DFT results

At the GGA-PBEsol level, $\mathrm{Au_{Pd}}$ (site 2 of 5) in ZnPd$_{14}$Sc (P4/mmm) (3.57% Au-doped) shows an electronic density of states near the Fermi level (within about 0.4 eV) of 1.059 states/eV per atom.

According to r2SCAN+SOC, $\mathrm{P_{C}}$ (next to 1 Al) in Al$_{3}$Y$_{5}$C$_{4}$ (P4/mbm) (1-in-16 replacement) has an electronic density of states near the Fermi level (within about 0.4 eV) of 0.275 states/eV per atom.

According to LDA, ZnNi$_{3}$La$_{2}$Si$_{4}$ (C222) has an electronic density of states near the Fermi level (within about 0.4 eV) of 0.435 states/eV per atom.

According to r²SCAN, $\mathrm{Si_{Sb}}$ (next to 4 In) in Ga$_{3}$In$_{3}$As$_{4}$Sb$_{2}$ (Pmm2) (1-in-4 replacement) has a substitution energy E$_{sub}$ of 0.94 eV.

At the SG4 level, the (10-11) surface of AlB2-type YB2 (P6/mmm) (15.9 Å film) shows an electronic density of states near the Fermi level (within about 0.2 eV) of 0.326 states/eV per atom.

At the r2SCAN+D3(BJ)-ATM level, neutral $\mathrm{Nb_{Ta}}$ (site 2 of 2) in V$_{2}$NbTa$_{2}$N$_{5}$ (P3m1) (40-site supercell) shows an electronic density of states near the Fermi level (within about 0.4 eV) of 0.121 states/eV per atom.

At the rVV10 level, ZrSnTe4 (P2/m) shows an average volume per atom of 33.1 Å³ per atom.

At the r²SCAN level, the (11$\bar{2}$0) MoTa$_{2}$N$_{3}$ surface (P$\bar{6}$m2) (thickness t = 5.8 Å) shows an electronic density of states near the Fermi level (within about 0.2 eV) of 0.604 states/eV per atom.

According to optPBE-vdW, the (100) Pt$_{2}$ZrSi$_{2}$ surface (P4/nmm) (thickness t = 5.8 Å) has a work function Φ of 4.82 eV.

According to r2SCAN+D3(BJ), Ga substituting for Sn (next to 6 Se) in TaSn2SSe5 (P3m1) (1 in 8) has an electronic density of states near the Fermi level (within about 0.4 eV) of 0.288 states/eV per atom.

According to GGA-PBEsol, the (11$\bar{2}$0) CuAg$_{3}$Co$_{2}$ surface (P3m1) (thickness t = 4.0 Å) has a surface energy of 1.43 J/m2.

At the GGA-PBEsol level, ZnInAsSe (R3m) (remark: without LO-TO splitting) shows a maximum zone-center phonon frequency (no LO-TO splitting) of 230 cm^-1.

According to HSE, a film with its surfaces parallel to the (110) planes of Al$_{3}$PtCo$_{2}$ (~8 Å thick, indexed on the ordered crystal's axes, outermost Al replaced by Ru) (remark: doubtful) has a work function Φ of 4.87 eV.

According to r²SCAN, the (100) NiRu$_{2}$Mo surface (Imm2) (thickness t = 4.1 Å) has a work function Φ of 4.30 eV.

At the rev-vdW-DF2+U level, the (100) rutile CrO$_{2}$ surface (thickness t = 4.4 Å) shows a net magnetization of 0.67 Bohr magnetons per atom.

At the HSE level, YBaNO (Pca2$_{1}$) shows a unit-cell parameter a of 7.114 angstrom, a cell parameter along the b axis of 8.439 angstrom, a lattice parameter c of 5.570 angstrom, a crystallographic density D$_{x}$ of 5.090 g/cc, an average nearest-neighbor distance ⟨d$_{NN}$⟩ of 2.331 angstrom and a shortest interatomic distance d$_{min}$ of 2.234 angstrom.